Calculated properties

otherwise hydrogen-covered AlN(0001) surface, reaction NH3(g) + C2H5* → NH2* + C2H6(g) (exchange with a surface group; the molecule's H atom bonds to the surface group's C atom, and the rest of the molecule stays on the surface) at a surface Al atom, 0.75 ML H coverage, H on an adjacent Al, 1.00 nm² surface cell
functional: rev-vdW-DF2//r2SCAN+rVV10
remark: not checked against measurements; a higher saddle may lie on the way; the barrier may be largely the molecule's release from another site
activation energy from the adsorbed state: 1.33 eV
transition-state energy relative to the separated reactants: -1.01 eV
Eb,rev referenced to the adsorbed products: 0.93 eV

amorphous SiO2 with 4.1 OH per nm², reaction O-H* + O-Sb(NMe2)2* → (O)2Sb(NMe2)* + HNMe2 (later ligand exchange; following O-H* + Sb(NMe2)3 → O-Sb(NMe2)2* + HNMe2; the grafted Sb is bonded to one O of the surface), 1.45 nm² cell
functional: RPBE//r2SCAN+rVV10
remark: r2SCAN+rVV10 missed its lab check on barriers; may be largely strain; one patch of a glass that a learned potential made
reaction barrier: 0.38 eV
Eb,rev referenced to the adsorbed products: 0.00 eV
max(Ej − Ei) over all states i and later states j of the reaction path, including the desorbed state: 0.38 eV

β-Si3N4(0001) surface with 6.0 NH2/nm² and 6.0 NH/nm², reaction Al-N-H* + BCl3 → Al-N-BCl2* + HCl (next cycle's ligand exchange; following N-H* + AlMe3 → N-AlMe2* + CH4 and then N-AlMe2* + NH3 → N-AlMe(NH2)* + CH4 and then N-AlMe(NH2)* + NH3 → N-Al(NH2)2* + CH4; the grafted Al is bonded to one N and two NH2 of the surface), 1.50 nm² surface cell
functional: RPBE//r2SCAN+rVV10
remark: r2SCAN+rVV10 missed its lab check on barriers
activation energy from the adsorbed state: 0.84 eV
transition-state energy relative to the separated reactants: -0.37 eV
reverse activation barrier Ea,r with respect to the adsorbed products: 0.06 eV
overall barrier Eb (biggest climb from any state to a downstream state, up to and including desorption): 0.84 eV

amorphous GeS2, reaction Ge-S + H2 → Ge-H + H-S of one molecule with one Ge-S bond, at one 2.25 Å bond picked for a low transition state, with the attacked Ge bonded to 4 S, and the leaving S to 2 Ge at an angle of 104° to the bond
functional: r2SCAN on r2SCAN+rVV10 geometries
remark: barely checked against measurements; a learned potential made the glass; other bonds change too; probably about 0.2 eV too low, to judge by coupled cluster on molecules; the highest of 2 saddles; the molecule is no longer intact at the start; a higher saddle may lie on the way
activation energy Ea from the lowest-energy pre-reaction state at the bond: 0.81 eV

bare (101) face of anatase-phase TiO2, reaction Ti(OiPr)4 → Ti(OiPr)3* + OiPr* (dissociative adsorption), surface cell area 1.16 nm²
functional: RPBE//r2SCAN+rVV10
remark: r2SCAN+rVV10 missed its lab check on barriers; a higher saddle may lie on the way; crowded by its periodic images; the saddle covers only a later part of the step
activation energy from the adsorbed state: 0.12 eV
transition-state energy relative to the separated reactants: 1.05 eV
overall energy barrier (largest rise from any state to a later one): 1.05 eV

F-passivated Ge(001)-(2×1), reaction H2(g) + F* → H* + HF(g) (exchange with a surface group; the two bonds swap partners) at a surface Ge atom, surface cell area 2.56 nm²
functional: ωB97M-V//r2SCAN+rVV10 with a CCSD(T) cluster correction
remark: not checked against measurements
activation energy from the adsorbed state: 1.79 eV
transition-state energy relative to the separated reactants: 1.67 eV
Eb,rev referenced to the adsorbed products: 2.25 eV
max(Ej − Ei) over all states i and later states j of the reaction path, including the desorbed state: 1.79 eV

β-Ga2O3(010), hydroxylated, terminal OH 5.8 nm⁻², bridging OH 5.8 nm⁻², reaction O-H* + In(NMe2)3 → O-In(NMe2)2* + HNMe2 (first ligand exchange), surface cell area 1.37 nm²
functional: r2SCAN+rVV10
remark: this method missed its lab check on barriers; a barrierless path may exist; a more strongly bound state lies off this path
activation energy from the adsorbed state: 0.37 eV

(2×1) Si0.5Ge0.5(100) with one hydrogen atom chemisorbed on each atom of the surface dimers, etch step (*Ge)2(*SiH)Ge• + SF6(g) → (*Ge)2(*SiH)GeF + SF5(g) (the dangling bond taking F from SF6), 1.22 nm² supercell
functional: RPBE//r2SCAN+rVV10
remark: r2SCAN+rVV10 missed its lab check on barriers; one random arrangement of the alloy; semilocal DFT tends to lower or remove radicals' barriers
activation energy from the adsorbed state: 0.03 eV
transition-state energy relative to the separated reactants: 0.19 eV
reverse activation barrier with respect to the adsorbed final state: 0.91 eV
max(E_later − E_earlier) over all pairs of states on the reaction pathway, desorption included: 0.19 eV

bare TiN(100), reaction InMe2* → InMe* + Me* (further dissociation; following InMe3 → InMe2* + Me*; the grafted In is bonded to one N of the surface), 1.16 nm² cell
functional: r2SCAN+rVV10
remark: not checked against measurements; its electronic state is in doubt; the reference surface relaxed to a lower form
reaction barrier: 0.13 eV
backward reaction barrier: 0.04 eV

Ti(0001) with 3.4 I per nm² on its terrace, etch step *TiI2 + *I → TiI3(g) (the Ti is an adatom, and takes I from the terrace), 1.19 nm² cell
functional: rev-vdW-DF2//r2SCAN+rVV10
remark: not checked against measurements; its electronic state is in doubt; r2SCAN+rVV10's magnetism here may be an artefact; the saddle may be that of another motion
activation energy Ea: 0.44 eV

NiCl2(10-14), ligand transfer Cl* + CH3COOH → CH3COO* + HCl, which hands CH3COO to a top Ni atom (originally bonded to 5 Cl), 1.44 nm² cell
functional: ωB97M-V//r2SCAN+rVV10
remark: r2SCAN+rVV10 missed its lab check on barriers
activation energy from the adsorbed state: 1.09 eV
transition-state energy relative to the separated reactants: 0.07 eV
reverse barrier height referenced to the adsorbed products: 0.02 eV
largest cumulative energy rise from any state to a later one on the reaction and desorption pathway: 1.24 eV

otherwise bare Si(001)-2×1, reaction CH3* → CH2* + H* (decomposition of an adsorbed fragment; the group's H moves to a surface Si atom that is bonded to its site, and its C atom bonds to a surface Si atom that is bonded to its site) at neighbouring atoms of two dimers in one row (Si-CH3 and Si-H), 2.36 nm² surface cell
functional: HSE06-D3(BJ)//r2SCAN+rVV10
remark: r2SCAN+rVV10 missed its lab check on barriers; a state with two lone dangling bonds may have a lower, spin-polarized form
energy barrier: 2.04 eV
ΔE‡_rev: 1.80 eV

otherwise H-covered diamond(001)-2×1, reaction PH3(g) → PH2* + H* (dissociative adsorption) at the two atoms of one dimer (bare C and bare C), surface cell area 1.01 nm²
functional: rev-vdW-DF2//r2SCAN+rVV10
remark: r2SCAN+rVV10 missed its lab check on barriers; a lower path may exist
activation energy from the adsorbed state: 0.28 eV
transition-state energy relative to the separated reactants: 0.06 eV
backward reaction barrier: 3.05 eV
overall energy barrier (largest rise from any state to a later one): 0.28 eV

H/Ge(001)-(2×1), H-covered everywhere but the reaction site, reaction H* + Br* → HBr(g) (recombinative desorption) at neighbouring atoms of two dimers in one row (Ge-H and Sn-Br), surface cell area 2.56 nm²
functional: HSE06-D3(BJ)//r2SCAN+rVV10
remark: r2SCAN+rVV10 missed its lab check on barriers; no saddle was found
reaction barrier: 2.39 eV
max(Ej − Ei) over all states i and later states j of the reaction path, including the desorbed state: 2.39 eV

bare bixbyite Y2O3(111), ligand transfer O* + BF3 → O-BF2* + F*, which hands F to a top Y atom (originally bonded to 5 O), 1.94 nm² cell
functional: rev-vdW-DF2//r2SCAN+rVV10
remark: not checked against measurements; the ligand ends on another atom
activation energy from the adsorbed state: 0.43 eV
transition-state energy relative to the separated reactants: -2.19 eV
backward reaction barrier: 0.49 eV

SrF2(111), ligand transfer F* + AlCl(CH3)2 → CH3* + AlFCl(CH3), which hands CH3 to a top Sr atom (originally bonded to 7 F), surface unit cell of 1.29 nm²
functional: r2SCAN+rVV10
remark: this method missed its lab check on barriers; a higher saddle may lie on the way
activation energy from the adsorbed state: 2.48 eV
transition-state energy relative to the separated reactants: 0.45 eV
reverse barrier height referenced to the adsorbed products: 1.46 eV
largest cumulative energy rise from any state to a later one on the reaction and desorption pathway: 3.23 eV

otherwise adsorbate-free InN(10-10) surface, reaction H2(g) + Cl* → H* + HCl(g) (exchange with a surface group; the molecule's H atom bonds to the surface group's Cl atom, and the rest of the molecule stays on the surface) at a surface In atom, H adsorbed on a neighbouring N atom, 1.61 nm² slab cell
functional: HSE06-D3(BJ)//r2SCAN+rVV10
remark: not checked against measurements; the saddle may be that of another motion
activation energy from the adsorbed state: 1.09 eV
transition-state energy relative to the separated reactants: 0.97 eV
Eb,rev referenced to the adsorbed products: 0.02 eV
max(Ej − Ei) over all states i and later states j of the reaction path, including the desorbed state: 1.40 eV

otherwise adsorbate-free InAs(110) surface, reaction CH3* + H* → CH4(g) (recombinative desorption) at two bonded surface atoms (In-CH3 and As-H), surface cell area 1.57 nm²
functional: r2SCAN+rVV10
remark: this method missed its lab check on barriers
reaction barrier: 1.50 eV
Eb,rev referenced to the adsorbed products: 2.15 eV

non-crystalline GeSe, reaction Ge-Se + HF → Ge-F + H-Se of one molecule with one Ge-Se bond, a 2.37 Å bond chosen as representative, in a 107° Ge–Se–Ge bridge, with 2 Se and 2 Ge on the attacked Ge and 2 Ge on the leaving Se
functional: r2SCAN on r2SCAN+rVV10 geometries
remark: barely checked against measurements; a learned potential made the glass; other bonds change too; probably about 0.2 eV too low, to judge by coupled cluster on molecules
activation energy Ea from the lowest-energy pre-reaction state at the bond: 0.80 eV

H-covered 4H-SiC(000-1), reaction Cl(g) + H* → HCl(g) (abstraction by a radical) at a surface C atom, 0.98 nm² cell
functional: HSE06-D3(BJ)//r2SCAN+rVV10
remark: r2SCAN+rVV10 missed its lab check on barriers; a state is metallic, and so sensitive to the k-mesh; its electronic state is in doubt; no saddle was found; the surface has already gained unpaired spins
activation energy from the adsorbed state: 0.59 eV

ZrF4(-111) in the β phase, ligand transfer F* + AlCl(CH3)2 → CH3* + AlFCl(CH3), which hands CH3 to a top Zr atom (originally bonded to 6 F), surface unit cell of 1.80 nm²
functional: r2SCAN+rVV10
remark: this method missed its lab check on barriers; a higher saddle may lie on the way; a lower path may exist; the barrier may be largely the molecule's release from another site
activation energy from the adsorbed state: 0.37 eV
transition-state energy relative to the separated reactants: -0.89 eV
reverse barrier height referenced to the adsorbed products: 0.43 eV

amorphous Si2N2O surface with 1.7 NH2/nm², 3.4 OH/nm² and 3.4 NH/nm², etch step (*NH)(*O)SiF2 + HF(g) + NH3(g) → (*NH)SiF3 + *OH + NH3(g) (HF breaking the Si-O back bond, with NH3 as the proton's relay; once the site has reacted with 1 HF), at the Si initially bonded to F at 1.58 and 1.60 Å, O at 1.62 Å and N at 1.68 Å, breaking its 1.62 Å bond, 1.18 nm² cell
functional: r2SCAN+rVV10
remark: this method missed its lab check on barriers; a higher saddle may lie on the way; a proton is already shared or passed in the adsorbed state; its edge-sharing tetrahedra may be unusually reactive; one patch of a glass that a learned potential made; one site of one small amorphous model; the surface is metastable, as it has a lower form
activation energy from the adsorbed state: 1.63 eV

hydroxylated tetragonal SrTiO3(001), SrO termination, with 3.3 and 3.3 nm⁻² of two-Sr-bridging and lattice OH, respectively, etch step *Ti + *OH + HF(g) + NH3(g) → *Ti-F + H2O(g) + NH3(g) (HF turning OH into H2O, with NH3 as the proton's relay, with its F going to Ti), surface unit cell of 1.21 nm²
functional: rev-vdW-DF2//r2SCAN+rVV10
remark: not checked against measurements; a higher saddle may lie on the way; the saddle covers only a later part of the step; the surface is metastable, as it has a lower form
activation energy referenced to the starting configuration of the path: 1.10 eV
transition-state energy relative to the separated reactants: -1.07 eV

clean AlAs(001)-c(4×4)β surface, reaction Al(CH3)3(g) → Al(CH3)2* + CH3* (dissociative adsorption) at the two atoms of one dimer (bare As and bare As), site on the central dimer of its block, 1.28 nm² cell
functional: HSE06-D3(BJ)//r2SCAN+rVV10
remark: r2SCAN+rVV10 missed its lab check on barriers
activation energy from the adsorbed state: 1.38 eV
transition-state energy relative to the separated reactants: 0.57 eV
ΔE‡_rev: 2.01 eV
overall energy barrier (largest rise from any state to a subsequent one): 1.38 eV